Simulation summary

Calculations on PtCo$_5$Pd$_2$ [#156] with MACE-MPA-0 (machine-learned potential) yield a shear modulus (Hill average) of 68.17 GPa, a Young's modulus (Hill average) of 183.3 GPa, an elastic constant C11 of 324.7 GPa, an elastic constant C12 of 154.2 GPa, an elastic constant C13 of 118.4 GPa and an elastic constant C33 of 334.4 GPa.
With LDA, we obtain for Bi$_2$O$_2$Se (bismuth oxyselenide) [#139] a shear modulus (Hill average) of 35.10 GPa, a Young's modulus (Hill average) of 93.37 GPa, an elastic constant C11 of 170.1 GPa, an elastic constant C12 of 80.68 GPa and an elastic constant C13 of 50.55 GPa. Experiment gives it a Young's modulus of 59.9 GPa.
Calculations on CaAgAs [#194] with MACE-MPA-0 (machine-learned potential) yield a shear modulus (Hill average) of 25.99 GPa, a Young's modulus (Hill average) of 66.68 GPa, an elastic constant C11 of 113.0 GPa, an elastic constant C12 of 55.63 GPa, an elastic constant C13 of 29.93 GPa and an elastic constant C33 of 52.30 GPa.
Calculations on AlN (aluminum nitride) [#187] with LDA yield a shear modulus (Hill average) of 48.29 GPa, a Young's modulus (Hill average) of 127.5 GPa, an elastic constant C11 of 408.3 GPa, an elastic constant C12 of 323.5 GPa and an elastic constant C13 of 42.69 GPa. When AlN (P63mc) is measured, the shear modulus is 127 GPa (typical polycrystalline ceramic, density 3.23 g/cm3) and the Young's modulus is 350 GPa (typical value).
Calculations on SnSi7Ge8 [P-4m2] with GFN1-xTB (tight binding) yield a shear modulus (Hill average) of 35.63 GPa, a Young's modulus (Hill average) of 92.24 GPa, an elastic constant C11 of 128.9 GPa, an elastic constant C12 of 38.21 GPa and an elastic constant C13 of 57.55 GPa.
With PBEsol, we obtain for Cs$_4$KF$_5$ [#12] a shear modulus (Hill average) of 13.70 GPa, a Young's modulus (Hill average) of 36.10 GPa, a Poisson's ratio (Hill average) of 0.318, a longitudinal speed of sound in a polycrystal of 3.327 km/s and a transverse speed of sound in a polycrystal of 1.719 km/s.
With PET-OMat-S (machine-learned potential), we obtain for Pb$_2$FeNbO$_6$ [#38] a shear modulus (Hill average) of 35.42 GPa and a Young's modulus (Hill average) of 94.68 GPa.
Calculations on InOH [Fddd] with MACE-MPA-0 (machine-learned potential) yield a shear modulus (Hill average) of 48.05 GPa and a Young's modulus (Hill average) of 124.7 GPa.
Calculations on L12 AuAg$_3$ with EAM (force field) yield a shear modulus (Hill average) of 34.32 GPa, a Young's modulus (Hill average) of 93.50 GPa, an elastic constant C11 of 137.3 GPa, an elastic constant C12 of 100.7 GPa and an elastic constant C44 of 52.23 GPa.
With PET-OMat-S (machine-learned potential), we obtain for VNbC$_2$ [#174] a shear modulus (Hill average) of 94.93 GPa, a Young's modulus (Hill average) of 250.9 GPa, an elastic constant C11 of 319.5 GPa, an elastic constant C12 of 197.6 GPa, an elastic constant C13 of 140.9 GPa and an elastic constant C33 of 533.5 GPa.
With Stillinger-Weber (force field), we obtain for CdZn$_3$STe$_3$ [#25] a shear modulus (Hill average) of 25.70 GPa, a Young's modulus (Hill average) of 68.23 GPa, a Poisson's ratio (Hill average) of 0.328, a longitudinal speed of sound in a polycrystal of 4.269 km/s, a transverse speed of sound in a polycrystal of 2.162 km/s and an elastic Debye temperature of 239.6 K.
Calculations on BaSrAsI [#160] with PET-OMAD-S (machine-learned potential) yield a shear modulus (Hill average) of 14.28 GPa, a Young's modulus (Hill average) of 35.99 GPa, an elastic constant C11 of 48.04 GPa, an elastic constant C12 of 14.14 GPa, an elastic constant C13 of 16.79 GPa and an elastic constant C33 of 35.38 GPa.